Calculated properties

formula & space group & case & method & remark & result \\
\hline
[Ru(CH$_{2}$N$_{5}$)(CH$_{3}$N$_{5}$)(OH)$_{2}$(H$_{2}$O)$_{2}$] in aqueous solution & - & octahedral, doublet, ligand bound by 2 ring N, protonated at ring N; ligand, in any protonation state: 5-aminotetrazolate & ωB97M-V/SMD//B3LYP-D4 with no outer waters & - & lowest Wiberg bond order from Ru to the ligand's ring N 0.35; highest Wiberg bond order from Ru to the ligand's ring N 0.42; lowest Wiberg bond order from Ru to hydroxide 0.63; highest Wiberg bond order from Ru to hydroxide 0.69; lowest Wiberg bond order from Ru to water 0.25; highest Wiberg bond order from Ru to water 0.26 \\
monolayer of MoS2, then modified (S replaced by Cl: 1.4 per nm²) & - & recoil ejection of Mo from the surface, kick along the outward normal to the Mo atom, which has 5 Mo-S and 1 Mo-Cl bonds to the surface and lies 1.77 Å below the highest atom, 1.40 nm² cell at 0 K & HSE06 on r²SCAN geometries & not checked against measurements & frozen-atom removal energy (to take neutral Mo far away with every atom frozen) 11.05 eV \\
gaseous Co(C2Me2)(CO)2(NO) & - & name: (2-butyne)dicarbonyl(nitrosyl)cobalt & B2GP-PLYP-D3(BJ)//ωB97X-D3(BJ) & not checked against measurements; an electronic state is unsure & vertical ionization energy 8.13 eV \\
gas-phase reaction BH$_{2}$CH$_{3}$ + H$_{2}$ → BH$_{3}$ + CH$_{4}$ & - & - & r²SCAN-D4//ωB97X-D3(BJ) & the same calculation in ωB97M-V missed its lab check on activation energies & activation enthalpy at 298 K (from separated reactants, singlet path) 55.3 kJ/mol \\
hydrogenated amorphous silicon, with 10% H (modelled as H12Si108) & - & reaction Si-H + CH3OH → Si-OCH3 + H2 of one molecule with one Si-H bond, at one 1.5 Å bond picked for a low transition state, with the attacked Si bonded to H at 1.50, Si at 2.32, Si at 2.36 and Si at 2.37 Å, and the leaving H to 1 Si & r²SCAN on r²SCAN+rVV10 geometries & not checked against measurements; a learned potential made the glass; other bonds change too; some cells of the glass have a lower form & energy of the molecule beside the bond before it reacts (relative to the free gas and the empty glass) 0.10 eV \\
tetragonal strontium titanium oxide & - & Ir on the Ti site (Ir$_{Ti}$), charge +2, spin 3/2, about C1 symmetry, nucleus: O with 1 Ir at 1.89 Å, 1 Ti at 2.12 Å and 2 Sr at 2.67 to 2.77 Å, 1.89 Å from the atom with the most spin, mean of 2 alike & r²SCAN on HSE06 geometries & some of the distortion may be the host's own; in a test radical the isotropic part was over 25% off the all-electron value & isotropic ¹⁷O hyperfine coupling a -8.58 MHz; axial ¹⁷O hyperfine coupling b (A∥ = a + 2b) 6.00 MHz \\
SiHI$_{3}$ surface species on tetragonal MoSi$_{2}$(110) with Mo and Si in the outermost layer & - & - & RPBE//rev-vdW-DF2 & the same calculation in rev-vdW-DF2 missed its lab check on binding energies; some starts fell apart, so it may be short-lived & harmonic free energy of adsorption at 10 Pa (200 °C) -0.04 eV; harmonic free energy of adsorption at 10 Pa (300 °C) 0.24 eV; harmonic free energy of adsorption at 10 Pa (400 °C) 0.51 eV \\
amorphous In-Ga-Zn oxide (In:Ga:Zn = 3:1:1) & - & O atom (bonded to 2 In and 1 Zn; 2.92 Å from the defect) at an O vacancy (charge +2; the missing O was bonded to 4 In; nearest metals In at 2.2 Å, In at 2.4 Å, In at 2.5 Å, In at 2.8 Å and Zn at 3.3 Å) & HSE06 on r²SCAN geometries & such values missed their lab check; a learned potential made the glass; includes a lasting rearrangement of the glass & quadrupole coupling C_Q of ¹⁷O 5.76 MHz \\
Al(N(CH3)2)3 adsorbed on Al/Sc-terminated Al3Sc(111) precovered with 5.4 I per nm² & - & 2.03 nm² cell & r²SCAN+rVV10//rev-vdW-DF2 & the same calculation in rev-vdW-DF2 missed its lab check on clean surfaces; the surface itself rearranges; it binds differently on the clean surface & change in adsorption energy from the clean surface (positive if weaker) 1.25 eV \\
(Sc, H)-codoped HfO$_{2}$ in the antipolar Pbca structure (3.12% cation and 1.56% anion substitution, respectively) & - & σ = 0, single SQS configuration, Hf$_{31}$ScO$_{63}$H & HSE06 on r²SCAN+rVV10 geometries & not checked against measurements & calculated band gap (counting any defect levels) 5.91 eV \\
insertion YCl$_{3}$(g) + SiF$_{2}$(g) → Y(SiClF$_{2}$)Cl$_{2}$(g) & - & - & ωB97M-V//ωB97X-D3(BJ) & this method missed its lab check on transition metals' reaction enthalpies; the bond is only partly broken in the product & reaction enthalpy at 298 K -64.3 kJ/mol; Gibbs energy of reaction at 100 °C and 1 bar -6.0 kJ/mol; Gibbs energy of reaction at 200 °C and 1 bar 10.2 kJ/mol; Gibbs energy of reaction at 300 °C and 1 bar 26.3 kJ/mol; Gibbs energy of reaction at 400 °C and 1 bar 42.2 kJ/mol \\
C-substituted o-HfO$_{2}$ (Pca2₁, polar) with C on 1.56% of anion sites and compensating vacancies on 1.56% of O sites & - & mechanically free, Hf$_{32}$CO$_{62}$ cell, homogeneous polarization reversal along the pathway through the tetragonal polymorph & r²SCAN+rVV10 & - & mean travel of the anions relative to the cations 0.507 Å; effective charge of an anion over its travel -1.99 e \\
Ga-Zn-O in the amorphous phase (Ga:Zn at. ratio 5:1) & - & O atom (bonded to 3 Ga; 3.06 Å from the defect) at interstitial H (charge +1; as a hydroxyl; nearest metals Ga at 2.5 Å, Ga at 2.6 Å, Ga at 3.1 Å, Ga at 3.4 Å and Ga at 3.5 Å) & r²SCAN & such values missed their lab check; a learned potential made the glass & quadrupole coupling C_Q of ¹⁷O 4.89 MHz; field-gradient asymmetry η 0.49 \\
Ga-Zn-O in the amorphous phase (Ga:Zn at. ratio 1:2) & - & Ga atom (bonded to 4 O; 3.41 Å from the defect) at an O vacancy holding one H (charge +1; as H on metal; the missing O was bonded to 1 Ga and 2 Zn; nearest metals Ga at 1.8 Å, Zn at 1.9 Å, Zn at 2.6 Å, Zn at 3.4 Å and Ga at 3.4 Å) & r²SCAN & such values missed their lab check; a learned potential made the glass & quadrupole coupling C_Q of ⁷¹Ga -18.5 MHz; field-gradient asymmetry η 0.86 \\
amorphous In-Ga oxide (In:Ga = 1:2) & - & O atom (bonded to 1 In and 2 Ga; 2.72 Å from the defect) at an O vacancy holding one H (charge -1; as H on metal; the missing O was bonded to 1 In and 3 Ga; nearest metals Ga at 1.4 Å, Ga at 2.0 Å, Ga at 2.3 Å, In at 3.1 Å and Ga at 3.3 Å) & r²SCAN & not checked against measurements; a learned potential made the glass; metals trap two of the electrons, and in HSE06 such forms are almost never as stable as charge +1; without the cell's charged background, about 0.2 eV higher per unit of positive charge; with the core hole its sign may differ & initial-state O 1s binding-energy shift (relative to its element's mean in the defect-free film) -0.20 eV; initial-state O 1s binding-energy shift (relative to the same atom without the defect) 0.34 eV \\
fluorinated bixbyite In2O3(111), with 3.4 bridging F per nm² & - & recoil ejection of O from the surface, kick along the outward normal to the O atom, which has 4 O-In bonds to the surface and lies 1.83 Å below the highest atom, 1.78 nm² cell at 0 K & r²SCAN+rVV10 on r²SCAN geometries & not checked against measurements & frozen-atom removal energy (to take neutral O far away with every atom frozen) 6.64 eV \\
zinc-blende gallium(III) arsenide & - & Mn on the Ga site (Mn$_{Ga}$), charge 0, spin 2, about C3v symmetry, nucleus: As with 4 Ga at 2.44 to 2.45 Å, 6.21 Å from the atom with the most spin, mean of 6 alike & PBEsol on HSE06 geometries & the isotropic part lacks core polarization; in a test radical the isotropic part was over 25% off the all-electron value & isotropic ⁷⁵As hyperfine coupling a 7.43 MHz; axial ⁷⁵As hyperfine coupling b (A∥ = a + 2b) 0.76 MHz \\
GeSe in non-crystalline form & - & reaction Ge-Se + NH3 → Ge-NH2 + H-Se of one molecule with one Ge-Se bond, for a representative 2.4 Å Ge–Se bond, attacked Ge coordinated by 2 Se and 2 Ge, leaving Se by 2 Ge, Ge–Se–Ge angle 96° & r²SCAN+rVV10 & barely checked against measurements; a learned potential made the glass; other bonds change too; probably about 0.2 eV too low, to judge by coupled cluster on molecules; the highest of 2 saddles; includes the molecule's move from another atom, where it may react more easily; the attacked bond doesn't fully break & activation barrier (from the molecule's lowest state beside the bond) 1.84 eV \\
O dangling bond with one Si back-bond near the SiO$_{2}$/Si(001) interface (model 3) & - & 5.3 Å into the amorphous SiO2 from interface 1, total charge 0, reaction: O-H + H′2 → O-H′ + HH′ & HSE06 & one path at one site in one model; this method missed its lab check & energy of the initial state relative to the neutral passivated site alone and H2 in the gas 0.16 eV; energy of the transition state relative to the neutral passivated site alone and H2 in the gas 2.97 eV \\
Al3Ir & P63/mmc & rearranged defect that began as N on Al's site, begun on the 2b Al site & LAK + defect scattering theory & not checked against measurements; the lattice has imaginary phonons in one or more functionals; may not be converged with the cell's size; a host atom left its site as it relaxed; may depend on the cell's size & residual resistivity in the dilute limit (averaged over directions) 114 μΩ cm per at.% \\
substitutional F at a lattice site 5.2 Å below the ferromagnetic Ni(100) surface & - & - & r²SCAN+rVV10 on rescaled rev-vdW-DF2 geometries & the same calculation in rev-vdW-DF2 missed its lab check on pure metals & substitution energy (F taken from gaseous HF minus ½ H2, Ni returned to ferromagnetic solid Ni) 2.96 eV \\
polar orthorhombic hafnium dioxide & Pca2$_{1}$ & complex formed by N on the O site and N on the O site (N$_{O}$–N$_{O}$), charge +3, at a 3-fold site of O and a 4-fold site of O, C1 symmetry, atom: the other of the defect's two N, with 1 N and 2 Hf as neighbours & r²SCAN & - & on-site force constant (stiffest axis, with all other atoms held) 93.0 eV/Å²; on-site force constant (middle axis, with all other atoms held) 17.2 eV/Å²; on-site force constant (softest axis, with all other atoms held) 5.33 eV/Å² \\
alpha-quartz silicon dioxide & - & B at an interstitial site (B$_{i}$), net spin moment: 1 μB for charge +2, 0 μB for charge +1, metastable defect configuration for charge +1 & r²SCAN + one-dimensional multiphonon theory with HSE06 coupling & one charge is never the lowest (negative U); one vibration describes it poorly; the repulsion is overstated; such values missed their lab check badly, and real capture can be far faster & direct multiphonon capture cross-section at 300 K (hole capture at charge +1) 2.1e-24 cm² \\
Ru (ruthenium metal) & P6$_{3}$/mmc & substitutional-interstitial Al-O pair (Al on the Ru site), separated by 2.90 Å, 3 host atoms adjacent to both, 4 Ru around O, 96-site supercell & r²SCAN & - & shortest O-Ru distance 1.86 Å \\